{"compound": "S on O's site near the interface of amorphous HfO2 on monolayer MoS2", "system": "1.4 Å into the amorphous HfO2 from interface 2, at a site bonded to 3 Hf", "method": "r2SCAN+rVV10", "remark": "one site in one model; shallow levels aren't counted; includes a wider rearrangement of the stack; its depth differs with its charge", "stable charge with the Fermi level at the VBM of monolayer MoS2 [e]": 4, "stable charge with the Fermi level at the CBM of monolayer MoS2 [e]": 0.00}
{"compound": "Mo on Si's site near the interface of amorphous SiO2 on monolayer MoS2", "system": "3.1 Å into the amorphous SiO2 from interface 2, at a site bonded to 4 O", "method": "r2SCAN+rVV10", "remark": "one site in one model; shallow levels aren't counted; includes a wider rearrangement of the stack", "stable charge with the Fermi level at the VBM of monolayer MoS2 [e]": 1, "stable charge with the Fermi level at the CBM of monolayer MoS2 [e]": 0.00}
{"compound": "V_O–N pair near the amorphous Al2O3/1L MoS2 heterointerface", "system": "a-Al2O3 side of interface 1, d = 1.5 Å", "method": "TASK", "remark": "one site in one model; shallow levels aren't counted; includes a wider rearrangement of the stack; the defect moves or rebonds away from this site; its depth differs with its charge", "stable charge with the Fermi level at the VBM of monolayer MoS2 [e]": 2, "stable charge with the Fermi level at the CBM of monolayer MoS2 [e]": -1}